{"compound": "La3MnC3", "space_group": "Cmcm", "method": "r2SCAN", "magnetic moment [μB per atom]": 0.00}
{"compound": "La2Mg3In4", "space_group": "Cmce", "method": "r2SCAN", "volume-specific absorption cross-section σ_abs/V of a small sphere in H₂O (400–700 nm) [μm²/μm³]": 17, "volume-specific absorption cross-section σ_abs/V of a small sphere in H₂O (700–1350 nm) [μm²/μm³]": 4.1}
{"compound": "SrPd4Zn6", "space_group": "P-6m2", "method": "r2SCAN", "mean net atomic charge of Sr from Bader analysis [e]": 1.41, "mean net atomic charge of Pd from Bader analysis [e]": -0.77, "mean net atomic charge of Zn from Bader analysis [e]": 0.28}
{"compound": "BaCo(SO4)2", "space_group": "P-1", "method": "r2SCAN+U", "separation of the two highest valence bands in the VBM spin channel [eV]": 0.12}
{"compound": "CsBe2Cl5", "space_group": "C2", "method": "r2SCAN+rVV10", "V_zz(Cs) [×10²¹ V/m²]": -3.57, "EFG asymmetry parameter η at the Cs site": 0.84, "size of the Cs NMR quadrupolar coupling C_Q [MHz]": 0.296, "highest-frequency Cs NQR line [MHz]": 0.059, "V_zz(Be) [×10²¹ V/m²]": -0.28, "EFG asymmetry parameter η at the Be site": 0.30}
{"compound": "Ba4Gd2Cd3S10", "space_group": "Cmc21", "method": "r2SCAN+rVV10", "∂E_g/∂p [meV/GPa]": -69.9, "calculated volume deformation potential of the band gap a_V [eV]": 3.59, "calculated rate of change of the minimum vertical gap with the natural logarithm of volume [eV]": 2.30, "volume scaling exponent of the magnetic moment": 0.01, "K [GPa]": 51.3}
{"compound": "Ba2MgZn2", "space_group": "C2/c", "method": "r2SCAN", "ΔH_f [eV/atom]": -0.14}
{"compound": "MnFe6Co5", "space_group": "Cmmm", "method": "r2SCAN", "magnetic moment on the manganese atom [μB]": 3.08}
{"compound": "CaNiIrP2", "space_group": "I-4m2", "method": "r2SCAN", "average atomic basin volume of calcium from Bader analysis [Å³]": 12.0, "average atomic basin volume of nickel from Bader analysis [Å³]": 11.8, "average atomic basin volume of iridium from Bader analysis [Å³]": 19.1, "average atomic basin volume of phosphorus from Bader analysis [Å³]": 16.2}
{"compound": "Sr(BF4)2", "space_group": "P-3m1", "method": "r2SCAN+rVV10", "calculated energy gap [eV]": 8.61}
{"compound": "NbVCo", "space_group": "Amm2", "method": "r2SCAN", "resistivity × MFP, worst axis [×10⁻¹⁶ Ω m²]": 25.8}
{"compound": "VRh2Pt4", "space_group": "C2/m", "method": "r2SCAN", "C44 [GPa]": 148, "C55 [GPa]": 107, "C66 [GPa]": 153, "C15 [GPa]": -17.8, "C25 [GPa]": 1.5, "C35 [GPa]": 20.3}
{"compound": "LaRuGe", "space_group": "P4/nmm", "method": "r2SCAN", "density of states at the Fermi energy [per eV per atom]": 0.81}
{"compound": "CsKSnSeS2", "space_group": "C2/m", "method": "r2SCAN+rVV10", "hull distance [meV/atom]": 0.0, "cohesive energy of the solid [eV/atom]": 3.46, "D_calc [g cm⁻³]": 3.59, "formation energy with SOC [eV/atom]": -1.118}
{"compound": "Pb2B2O5", "space_group": "P1", "method": "r2SCAN", "Pb 6s orbital occupancy per atom": 1.8, "barycentre of the filled part of the Pb 6s band referenced to the valence band edge E_v [eV]": -5.56, "Pb 6p orbital occupancy per atom": 1.0, "barycentre of the filled part of the Pb 6p band referenced to the valence band edge E_v [eV]": -2.75, "B 2p orbital occupancy per atom": 1.1, "barycentre of the filled part of the B 2p band referenced to the valence band edge E_v [eV]": -5.59}
{"compound": "La2Ni2Zn", "space_group": "C2/c", "method": "r2SCAN", "average atomic basin volume of lanthanum from Bader analysis [Å³]": 22.9, "average atomic basin volume of nickel from Bader analysis [Å³]": 18.3, "average atomic basin volume of zinc from Bader analysis [Å³]": 19.5}